DFT results

Task: estimate the r2SCAN meta-GGA result for the (103) face of Cs2AuBi (P4_2/m) (remark: may be polar).
Answer: specific surface energy 0.24 J/m²

Task: estimate the r2SCAN meta-GGA result for Co2TiIn (P6_3/mmc).
Answer: incompressibility 142 GPa